Compound & Symmetry & System & experiment & Functional & Calculated direct gap Eg,dir [eV] \\
\hline
zinc-blende ZnSe & F-43m & -2% biaxial strain in the (001) plane & unstrained ZnSe (cubic, F-43m): band gap = 2.67 eV (300 K) & HSE06@PBE & 2.383 \\